crystal  symmetry  system  functional  remark  result
NH2 adlayer on the Al/Rh-terminated RhAl(110) surface  -  1.01 nm² cell  r²SCAN+rVV10//rev-vdW-DF2  not checked against measurements; the surface itself rearranges; at best metastable in rev-vdW-DF2  adsorbate formation energy averaged over the layer, 14.8 nm⁻², with chemical potentials set by NH3(g) and H2(g) 0.18 eV
bare Mo(110) surface  -  MoCl5 adsorbed on a full inhibitor layer of isopropanol (bound by iPrOH → C3H7O* + ½ H2; 3.9 per nm²), less one molecule per cell,, 1.54 nm² cell  optB88-vdW//r²SCAN+rVV10  not checked against measurements; the inhibitors move aside, over an unknown barrier  E_ads of the molecule (negative = bound) -4.92 eV
freestanding (111)-oriented HfO2 thin film 5 cation layers thick, cut from the ferroelectric orthorhombic Pca2_1 phase  -  polar axis c, at +1.5% biaxial strain, with 1 × (OH⁻ added on the positive face and H⁺ added on the negative face) per 46 Å² cell  LDA on r²SCAN+rVV10 geometries  not checked against measurements; sensitive to the arrangement of H  difference in vacuum energy level, positively poled face minus negatively poled face 0.54 eV
beta-Ga2O3  C2/m  vacant Ga site, on the Ga site with 4 O neighbours at a mean 1.84 Å, net spin 2 μB at charge +1 and 1 μB at charge 0  r²SCAN + one-dimensional multiphonon theory with HSE06 coupling  the same atoms are lower as another defect; one charge is never the lowest (negative U); the spin is unsure; from an extrapolated curve; other routes probably dominate; such values missed their lab check badly, and real capture can be far faster  electron capture cross section by direct multiphonon emission at 300 K for the defect in charge state +1 3.6e-20 cm²
regular Si-Si bond near the nitrided SiO2/Si(001) interface  -  1.1 Å into the Si from interface 2, at a site bonded to 1 O + 3 Si  DFT-HSE06  one site in one model; shallow levels aren't counted  stable defect charge state q from VBM to CBM of Si 0.00 e
the aqueous oxidation of the Ge-Si bond of GeH2(SiH3)-SiH3 (a cluster model of SiGe) by HO2⁻  -  1 further explicit water, etchant at 1 mol/L, multistep oxidation  ωB97M-V/SMD//B3LYP-D4  this method missed its lab check; with so few waters the separated reactants lie too high, so the etchant seems too reactive  G_rel of the reactant complex (RC) at 25 °C, with the infinitely separated reactants set to zero 26.5 kJ/mol; Gibbs energy of activation Δ‡G for TS1 measured from the isolated reactants (formation of the Si-O bond, 25 °C) 29.8 kJ/mol; Gibbs free energy of the intermediate (bond intact) relative to the separated reactants at 25 °C -0.3 kJ/mol; Gibbs energy of the second transition state relative to the separated reactants (Ge-O forms, Ge-Si breaks and O-O breaks, 25 °C) 34.0 kJ/mol; Gibbs free energy of the product complex relative to the separated reactants at 25 °C -417.2 kJ/mol
H/Si(110) (H-capped everywhere but the reacting site)  -  band of the rock of SiH3 bonded to Si (mixed with the motion of the slab's own bonds; 2 modes per cell) at the reacting site after the step SiH3Cl(g) → SiH3* + Cl* (at two bonded surface atoms (bare Si and bare Si)), 1.3 nm² cell  DFT-PBEsol  not checked against measurements; the product may have lower forms  per-cell infrared absorption intensity for light polarized normal to the surface 7.1 km/mol
amorphous InGaZnO4 (a-InGaZnO4)  -  O atom (bonded to 1 In, 1 Ga and 2 Zn; 2.70 Å from the defect) at an O vacancy holding one H (charge +1; as H on metal; the missing O was bonded to 1 In and 2 Zn; nearest metals Zn at 2.0 Å, In at 2.1 Å, Zn at 2.3 Å, Ga at 2.8 Å and Ga at 3.0 Å)  LAK on r²SCAN geometries  such values missed their lab check; a learned potential made the glass  oxygen-17 quadrupolar coupling C_Q -2.75 MHz
hydrogen-passivated silicon (110) surface outside the reaction site  -  reaction SiHCl(g) → SiHCl* (addition to dangling bonds; the Si atom bridges the two sites) at two bonded surface atoms (bare Ge and bare Ge), 1.25 nm² cell  HSE06-D3(BJ)//r²SCAN+rVV10 with a CCSD(T) cluster correction  not checked against measurements  reaction energy from separated reactants to product -2.43 eV
tetragonal PbTi0.583Zr0.417O3 with a 180° domain wall parallel to (100)  -  one random arrangement of 180 sites  PBEsol on r²SCAN+rVV10 geometries  not checked against measurements; the path didn't fully converge  mean barrier for uniform one-step translation of the domain wall without kinks or nuclei 43 mJ/m²
β-Si3N4  P63/m  interstitial H adjacent to interstitial O, charge 0, spin 1/2, about C1 symmetry, nucleus: Si with 4 N at 1.72 to 1.76 Å, 2.82 Å from the atom with the most spin  DD-PBE0 on HSE06 geometries  this charge is never the stable one; the isotropic part lacks core polarization  Fermi-contact hyperfine coupling a for silicon-29 7.70 MHz; ²⁹Si anisotropic hyperfine parameter b (with A∥ = a + 2b) -0.85 MHz
zinc-blende GaAs  -  interstitial H, charge 0, spin 1/2, about C3v symmetry, nucleus: Ga with 1 H at 1.68 Å and 3 As at 2.43 Å, 3.39 Å from the atom with the most spin  r²SCAN on HSE06 geometries  this charge is never the stable one; the isotropic part lacks core polarization; in a test radical the isotropic part was over 25% off the all-electron value  A_iso(⁶⁹Ga) 978 MHz; ⁶⁹Ga anisotropic hyperfine parameter b (A∥ = a + 2b) 61.6 MHz
Al(CH3)Br(ads) → AlBr(ads) + CH3(ads) on γ-TiAl(110) with Al termination  -  -  RPBE//rev-vdW-DF2  -  forward activation barrier from the adsorbed reactant 0.43 eV
an isolated pair of neutral As and Re atoms  -  lowest electronic state found, relative to the separate atoms  scalar-relativistic Hartree-Fock  not checked against measurements; lacks spin-orbit coupling, which matters here  energy relative to the separated atoms at R = 1.6 Å 14.40 eV; energy relative to the separated atoms at R = 1.8 Å 5.581 eV; energy relative to the separated atoms at R = 2 Å 1.832 eV; energy relative to the separated atoms at R = 2.2 Å 0.413 eV
O vacancy with added 2 H near the interface of Si4O5N2 on Si(001)  -  0.3 Å into the amorphous Si4O5N2 from interface 1  DFT-HSE06  one site in one model; the passivant doesn't stay bonded at the defect; this method missed its lab check  isotropic hyperfine coupling constant A_iso of the 29Si nucleus with the most spin density, charge state +1 -619.6 MHz
gas-phase reaction SnF3(OH) → SnF2(OH) + F  -  -  a collision-limit estimate on r²SCAN-D4//PBE0-D3(BJ)  not checked against measurements  log10 of the upper limit to the high-pressure-limit rate constant (s⁻¹) at 200 °C -31.6; log10 of the upper limit to the high-pressure-limit rate constant (s⁻¹) at 300 °C -23.0; log10 of the upper limit to the high-pressure-limit rate constant (s⁻¹) at 400 °C -17.0
SiH4/Cu(100), clean surface  -  coverage 0.99 per nm², reacted: split into SiH2 (on Cu) and 2 × H (on Cu), 2 Si-H bonds opened  r²SCAN+rVV10  this method missed its lab check; other products may be lower  reaction energy for chemisorption from the gas, with reaction at the surface (negative = exothermic) -0.91 eV
N on O's site in amorphous In-Ga oxide (In:Ga = 1:2)  -  at an O site originally bonded to Ga at 1.84 Å, In at 2.11 Å, In at 2.19 Å, Fermi level at the conduction band minimum, against ½N2 and ½O2  DFT-r2SCAN  a learned potential made the glass; not checked against measurements, and a related check on crystals missed; a single hole may be bound too weakly; one site in one model  energy of formation for charge state 0 4.51 eV
gas-phase dissociative electron attachment e⁻ + Ir(allyl)(CO) → Ir(CO) + allyl⁻  -  -  B2GP-PLYP-D3(BJ)//ωB97X-D3(BJ)  not checked against measurements  thermodynamic energy threshold E_thr at 0 K 2.67 eV
(21-30) 180° domain wall in wurtzite CdSe  -  an IDB* with a kink every 2½ cells, whose step moves those kinks, at +3% biaxial strain across the polar axis  r²SCAN+rVV10  not checked against measurements  areal energy density of the domain wall 91.2 mJ/m²; areal energy barrier for rigid domain-wall motion by one step 45.3 mJ/m²; depinning field for rigid motion of the whole domain wall at 0 K 14 MV/cm; polarization difference across the domain wall 88.8 μC cm⁻²
CsTe2O6  Fd-3m  r2SCAN structure  DFT-r2SCAN  its Fermi surface is small, so slight doping could change this greatly  ρ₀ × λ, isotropic constant electron mean free path 156 ×10⁻¹⁶ Ω m²
a-SiO2 slab with 4.1 surface OH per nm²  -  reaction O-H* + MoO2Cl2 → O-MoO2Cl* + HCl at a full inhibitor layer of acetylacetone (enol) (bound by Hacac → C5H7O2* + H*; 0.7 per nm²), 1.45 nm² cell  optB88-vdW//r²SCAN+rVV10  not checked against measurements; one patch of a glass that a learned potential made; the slab has a lower form  saddle-point energy relative to the isolated reactants -0.33 eV; ΔE‡ (from the adsorbed state) 0.73 eV; ΔE_rxn (separated reactants → adsorbed products) -0.84 eV; overall reaction energy, separated reactants to separated products -0.26 eV
amorphous indium-gallium oxide (1:5 In:Ga)  -  O atom (neighbours Ga at 1.86 Å (which has 4 O), Ga at 1.93 Å (5 O), In at 2.04 Å (5 O); 2.59 Å from the defect) at interstitial H (charge 0; as unbonded H; nearest metals Ga at 2.2 Å, Ga at 2.9 Å, Ga at 3.0 Å, Ga at 3.1 Å and Ga at 3.1 Å)  DFT-r2SCAN  a learned potential made the glass; this form is never the stable one in HSE06  l = 0 component of the spin population in the atom's PAW augmentation sphere 0.001 electrons; p-projected spin density integrated over the atomic PAW sphere 0.032 electrons
interstitial H in the subsurface of Al-terminated RuAl(100)  -  1.4 H atoms/nm², most stable site 2.15 to 4.3 Å deep  rev-vdW-DF2  -  H height above the topmost atoms of the clean surface -3.65 angstrom; H–Ru NN distance 1.68 angstrom; H–Al NN distance 1.84 angstrom; Bader effective charge of H -0.52 e